* MoS2, sheet, -1.5% uniaxial strain along a shortest lattice vector: HSE06 E_vac − E_CBM 4.13 eV
* W2MoS3Se3, sheet, +2.4% uniaxial strain in its plane, at right angles to a shortest lattice vector: PBEsol (remark: doubtful) E_vac − E_CBM 3.76 eV
* Bi1 Sb3 Te6, isolated sheet: PBE E_vac − E_CBM 4.42 eV
* Mo1 S4 Zr1, isolated sheet: r2SCAN E_vac − E_CBM 6.27 eV
* W2SeTe3, sheet: HSE06@PBE (remark: doubtful) E_vac − E_CBM 3.42 eV
* InGaSe2, sheet, -0.75% biaxial strain in its plane: HSE06+D3(BJ) (remark: doubtful) E_vac − E_CBM 3.64 eV
* ordered In0.75Ga0.25Te, isolated sheet, -3% biaxial strain in its plane: HSE06 (remark: doubtful) E_vac − E_CBM 3.64 eV
* As1 Bi1 S3, isolated sheet: revPBE E_vac − E_CBM 4.54 eV
* NbOBrI, sheet, -1.5% biaxial strain in its plane: PBE E_vac − E_CBM 4.52 eV
* ordered W0.5Mo0.5S2, isolated sheet, -0.75% biaxial strain in its plane: HSEsol E_vac − E_CBM 3.76 eV
* Ge1 S1, isolated sheet: AM05 E_vac − E_CBM 3.27 eV
* Br1 K1, isolated sheet: LDA E_vac − E_CBM 0.96 eV
* As1 Bi1 Se2 Te1, isolated sheet: SCAN (remark: doubtful) E_vac − E_CBM 4.96 eV
* Cr1 Ge1 Te3, isolated sheet, +1.2% biaxial strain in its plane: LDA E_vac − E_CBM 4.90 eV
* Bi1 S1 Sb1 Te2, isolated sheet: PBEsol (remark: doubtful) E_vac − E_CBM 4.40 eV
* Ge1 Sb2 Te4, isolated sheet: HSE06@PBE E_vac − E_CBM 3.98 eV
* Bi1 Sb1 Te3, isolated sheet, -0.75% uniaxial strain in its plane, at right angles to a shortest lattice vector: PBEsol E_vac − E_CBM 4.34 eV
* InI3, sheet: HSE06+D3(BJ) E_vac − E_CBM 4.36 eV
* Sb2 Se1 Te2, isolated sheet, +2% biaxial strain in its plane: PBE E_vac − E_CBM 4.26 eV
* GaSe, sheet: HSE06@PBE E_vac − E_CBM 3.36 eV
* ordered SnS1.25Se0.75, isolated sheet: PBE (remark: doubtful) E_vac − E_CBM 4.96 eV
* Zr2P2ClBr, sheet, +2% biaxial strain in its plane: AM05 (remark: doubtful) E_vac − E_CBM 3.87 eV
* Cd1 Cl2, isolated sheet: PBE E_vac − E_CBM 4.15 eV
* Bi3 Ge2 Sb1 Te8, isolated sheet, +3% biaxial strain in its plane: HSE06@PBE E_vac − E_CBM 4.39 eV
* Sb1 Sc1 Se1 Te2, isolated sheet, -0.5% uniaxial strain along a shortest lattice vector: LDA (remark: doubtful) E_vac − E_CBM 5.26 eV
* YCl3, sheet: WC E_vac − E_CBM 3.28 eV
* ordered SnS0.75Se0.25, isolated sheet, +2.25% biaxial strain in its plane: PBEsol (remark: doubtful) E_vac − E_CBM 3.45 eV
* Ga1 In5 Se6, isolated sheet, +1% biaxial strain in its plane: BLYP (remark: doubtful) E_vac − E_CBM 4.06 eV
* GeSSe, sheet: PW91 (remark: doubtful) E_vac − E_CBM 5.97 eV
* InGaS2, sheet: HSE06 (remark: doubtful) E_vac − E_CBM 4.00 eV
* Bi1 Sb5 Te9, isolated sheet, +1% uniaxial strain in its plane, at right angles to a shortest lattice vector: HSE06@PBE E_vac − E_CBM 4.27 eV
* S2 Sn1, isolated sheet: LDA E_vac − E_CBM 5.41 eV